DFT results

Compound	Symmetry	Case	Method	Remark	Result
Ti3C2	P-3m1	-	optB88-vdW	-	density of states within about 0.2 eV of the Fermi level 0.662 states/eV per atom
Nb3Cr5	Im-3m	-	MN15-L	-	density of states within about 0.2 eV of the Fermi level 0.630 states/eV per atom
Mn4CoPtNi4	P4/m	-	rev-vdW-DF2+SOC	not the ground state	density of states within about 0.2 eV of the Fermi level 1.036 states/eV per atom; largest spin moment on one atom 2.959 μB; largest orbital moment on one atom, in size 0.035 μB
FeCo2Cd	P4/mmm	-	PBEsol	-	density of states within about 0.2 eV of the Fermi level 0.937 states/eV per atom; mean Fermi velocity 2.329 10⁵ m/s; spin polarisation near the Fermi level -74.31 %; largest spin moment on one atom 2.778 μB; magnetocrystalline anisotropy (positive for an easy axis) -0.188 meV/atom; magnetocrystalline anisotropy per volume (positive for an easy axis) -2.364 MJ/m³
Co5Ni3Ru2	Amm2	-	HSE06	-	density of states within about 0.2 eV of the Fermi level 0.414 states/eV per atom; spin polarisation near the Fermi level -30.27 %; largest spin moment on one atom 2.090 μB
Ge5Si4C	Imm2	at 10 GPa	r²SCAN	-	density of states within about 0.2 eV of the Fermi level 0.036 states/eV per atom
CaFe2Si2	I4/mmm	-3% [001] uniaxial strain	SOGGA11	-	density of states within about 0.2 eV of the Fermi level 0.919 states/eV per atom; largest spin moment on one atom 0.000 μB; energy relative to the unstrained cell 1.698 meV/atom; uniaxial stress, positive in tension -1.783 GPa
Mn2CoSi	F-43m	-	LDA	doubtful	density of states within about 0.2 eV of the Fermi level 0.858 states/eV per atom; mean Fermi velocity 1.248 10⁵ m/s; spin polarisation near the Fermi level 92.62 %; largest spin moment on one atom 2.673 μB
rock-salt tantalum(IV) carbide	Fm-3m	(111) in-plane biaxial strain of -2.4%	r²SCAN	-	density of states within about 0.2 eV of the Fermi level 0.286 states/eV per atom; mean Fermi velocity 10.31 10⁵ m/s; energy relative to the unstrained cell 28.26 meV/atom; mean in-plane stress, positive in tension -17.52 GPa
ZrTi4Ir	C2/m	+1.5% biaxial strain in the (001) plane	r²SCAN	-	density of states within about 0.2 eV of the Fermi level 0.967 states/eV per atom; energy relative to the unstrained cell 5.066 meV/atom; mean in-plane stress, positive in tension 3.542 GPa
LaLiIn5	P4/mmm	-	WC	-	density of states within about 0.2 eV of the Fermi level 0.438 states/eV per atom
WCrNi	Imma	under biaxial strain of +2% in the (010) plane, other dimensions fixed	r²SCAN	-	density of states within about 0.2 eV of the Fermi level 1.153 states/eV per atom; mean in-plane stress, positive in tension 11.81 GPa
MgAuAs	P63/mmc	-	r²SCAN	doubtful	density of states within about 0.2 eV of the Fermi level 0.219 states/eV per atom
B19 MoRh	Pmma	+1.2% [100] uniaxial strain	PBEsol	-	density of states within about 0.2 eV of the Fermi level 0.774 states/eV per atom; mean Fermi velocity 5.188 10⁵ m/s; energy relative to the unstrained cell 3.038 meV/atom; uniaxial stress, positive in tension 5.514 GPa
NiPt5	P4/mmm	-	BEEF-vdW	-	density of states within about 0.2 eV of the Fermi level 1.622 states/eV per atom; spin polarisation near the Fermi level -16.77 %; largest spin moment on one atom 0.834 μB
Rb3KSr2Pb2	Pm	-	MGGAC	-	density of states within about 0.2 eV of the Fermi level 0.413 states/eV per atom